DFT-r2SCAN predicts that Fe2MnB4 (Immm) has a mean atomic volume of 8 Å^3/atom.
DFT-r2SCAN predicts that VHfP (P-62m) has a bulk modulus B of 180 GPa.
In experiments on ZnWO4 (P2/c), the refractive index is 2.2. r²SCAN with independent particles and HSE06's gap, at long wavelengths gives wolframite-type zinc tungstate (gap: HSE06, wavelength: 589, thickness: 500) a long-wavelength refractive index (IPA) of 2.21 and a static birefringence Δn (IPA) of 0.137.
r²SCAN, for the best-conducting or the mean polarisation predicts that Sn9Mg2O13 (C2/m) (remark: above a zero of ε1 at 1.42 eV that is too damped to count) has a lowest plasmon energy for the electric field along the most conductive direction or averaged over directions of 3.31 eV.
DFT-r2SCAN predicts that VSc6O12(21-31) surface (R-3) has a specific surface energy of 0.8 J/m².
DFT-HSE06 predicts that Cs3NbO4 (Imm2) has an E_form of -2.2 eV/atom.
DFT-HSE06 gives Ga2Sr4O7 (P21/c) a theoretical direct gap Eg^dir of 4.79 eV.
r²SCAN+rVV10 predicts that the (010) facet of GeS (germanium monosulfide) (Cmcm) has a specific surface energy of 0.1 J/m².
Boltzmann equation in r²SCAN, with Sc's mass set to 175 gives CaSc2O4 (calcium scandate) (Cmcm) (temperature: 300, mass of: Sc, mass: 175.0) a wave-like tunneling fraction of the lattice thermal conductivity at 300 K from the Boltzmann transport equation in r2SCAN with the mass of one element altered of 4.08 %, a four-phonon contribution to the total scattering rate of heat-carrying phonons at 300 K with one element's mass modified (BTE, r2SCAN) of 7.8 %, a Λ50 at 300 K (phonon BTE, r2SCAN, mass of one element changed) of 27.9 nm, a BTE-calculated LTC along the a axis at 300 K using r2SCAN with one element assigned a different mass of 12.43 W/m-K, a b-axis lattice thermal conductivity at 300 K (BTE, r2SCAN) with the atomic mass of one element changed of 7.44 W/m-K and a κL along c at 300 K (r2SCAN BTE, mass of one atomic species changed) of 6.61 W/m-K.
AMSET without the carriers' screening of phonons (r²SCAN's bands fitted to HSE06's, with spin-orbit coupling) gives chalcopyrite SnBeAs2 an n-type Seebeck coefficient S (10¹⁹ cm⁻³, 900 K, AMSET) of -438 μV K⁻¹, an intrinsic electron–polar-phonon scattering rate at 900 K of 48.1 per ps and a POP share of the total electron scattering rate at 900 K (pure crystal) of 87 %.
DFT-HSE06 gives Bi2O2Se (bismuth oxyselenide) (I4/mmm) a theoretical direct gap Eg^dir of 2.12 eV.
DFT-r2SCAN predicts that Ti2N (dititanium nitride) (P4/nmm) has a modulus of rigidity of 118 GPa and a modulus of elasticity of 296 GPa.
DFT-r2SCAN predicts that RaGe4O9(21-31) surface (P321) (remark: perhaps lowered by a distortion) has a specific surface energy of 1.2 J/m².
DFT-r2SCAN predicts that W2Si (Fddd) has a modulus of rigidity of 162 GPa and a modulus of elasticity of 413 GPa.
When Ca2Si (Pnma) is measured, the band gap is 0.9 eV (298 K). DFT-HSE06 gives antifluorite dicalcium silicide a theoretical E_gap of 1.0 eV.
r²SCAN+rVV10 predicts that ordered HgGe0.5Si0.5As2(103) surface (I-4) has a specific surface energy of 0.7 J/m².